Calculated properties

1. hexagonal TaW2MoP4 (P-6m2), (11-20) face, 8.1-Å-thick slab: HISS electron work function 4.58 eV
2. tetragonal TiRh4Zn2Al (P4/mmm), Vac_Ti^0, 32 atoms/cell: vdW-DF near-Fermi-level density of states (DOS, window half-width ≈ 0.4 eV) 0.396 states/eV per atom
3. monoclinic Ta4MnNb5Ni2 (C2/m): DFT-HSE06 V/N 16.3 Å^3/atom
4. monoclinic Cu3Au5In (Cm): DFT-PBEsol mass density 15.27 g/cm^3, mean nearest-neighbor separation 2.672 angstrom, a 9.727 angstrom, lattice constant b 8.637 angstrom, cell parameter along the c axis 3.586 angstrom, β (conventional cell) 111.3 deg
5. rhombohedral HgPbO3 (R-3), Vac_Hg^0, 40 atoms/cell: DFT-r2SCAN average outward displacement of the defect's nearest neighbors 0.129 angstrom, displacement d_max of the most displaced host atom 0.217 angstrom
6. tetragonal MgNi4Ag4 (I4/mmm): DFT-PBEsol near-Fermi-level density of states (DOS, window half-width ≈ 0.4 eV) 1.097 states/eV per atom, electron spin polarization in an energy window around E_F -14.77 %, maximum atom-resolved spin moment 0.150 μ_B
7. Mg6S4TeSe (P1): vdW-DF3-opt2 (remark: doubtful: it includes the strain energy of another functional's geometry) enthalpy of formation -1.39 eV/atom
8. tetragonal NdScGe (I4/mmm): SevenNet-0 (machine-learned potential) V/N 25.0 Å^3/atom
9. Sr3MgN (Pm-3m), O substituting for N, 1 in 8: DFT-r2SCAN a 5.355 angstrom, mean dopant-site bond length (CN = 6) 2.728 angstrom, relative change in mean atomic volume -0.425 %
10. monoclinic K2ZnTe2 (C2/c), Cu_i^0, 30 atoms per supercell, pure elements as reference: vdW-DF-C09 (remark: doubtful: it includes the strain energy of another functional's geometry) defect formation energy 2.30 eV
11. trigonal Zr6MnS2 (P31m), Mn_S^0, 27 atoms per supercell, pure elements as reference: DFT-r2SCAN (remark: doubtful: it includes the strain energy of another functional's geometry) defect formation energy 4.24 eV
12. YNi2Ga, slab model of the (11-20) surface, ≈12-Å-thick layer, indices in the ordered crystal's lattice basis: DFT-PBEsol electron work function 4.19 eV
13. monoclinic SnPt11Al4 (Pm), dopants on mutually distant sites: DFT-r2SCAN (remark: doubtful: the cells may differ in a second way, such as a distortion that only some of them made, so their differences needn't come from the stated change) defect pairing energy (negative when pairing is favourable) 0.545 eV
14. ilmenite NiTiO3, Cd_Ni, 1/8 substitution: HSE12s (remark: not the ground state) theoretical largest E_g near the Fermi energy 4.924 eV, theoretical highest occupied to lowest unoccupied eigenvalue gap 4.924 eV, total spin magnetic moment of the cell 14 μ_B, maximum atom-resolved spin moment 1.802 μ_B
15. MnNi2Ga3 (P4/mmm), (110) surface, 7.7 Å film: DFT-HSE06 magnetization M 0.58 μB/atom
16. tetragonal CaRhPtGa2 (P4/nmm), (100) face, 8.5-Å-thick slab: vdW-DF-cx near-Fermi-level density of states (DOS, window half-width ≈ 0.2 eV) 0.405 states/eV per atom
17. TiMo2NbTe4Se4 (Pm): DFT (LDA) near-Fermi-level density of states (DOS, window half-width ≈ 0.4 eV) 0.656 states/eV per atom
18. orthorhombic RhPt2B (Pmmn), (100) face, 5.6-Å-thick slab: DFT-PBEsol (remark: doubtful: the cells may differ in a second way, such as a distortion that only some of them made, so their differences needn't come from the stated change) near-Fermi-level density of states (DOS, window half-width ≈ 0.2 eV) 0.820 states/eV per atom
19. monoclinic LaYO4 (Cm), (010) face, 7.9-Å-thick slab: HISS theoretical lowest direct bandgap 4.791 eV
20. triclinic CsMnTe2 (P-1), Pb_Mn, 1/8 substitution: DFT-PBEsol ΔE_sub 0.68 eV
21. tetragonal Zr2Ti2BiSb (I4mm), (100) face, 4.0-Å-thick slab: DFT (LDA) near-Fermi-level density of states (DOS, window half-width ≈ 0.2 eV) 1.398 states/eV per atom
22. GdAl, slab model of the (110) surface, thickness of about 8 Å, with substitution of the outermost Al by In: DFT-PBEsol mean nearest-neighbor separation 3.106 angstrom, distance between the outermost atomic planes 5.514 angstrom, d_NN between a substituted site and the rest of the film 3.108 angstrom
23. orthorhombic HfTi2VO8 (Immm), (010) face, 9.8-Å-thick slab: vdW-DF2 theoretical electronic band gap 0.00 eV
24. rhombohedral CaMgP2Se6 (R3): SCAN (remark: doubtful: it includes the strain energy of another functional's geometry) enthalpy of formation -0.85 eV/atom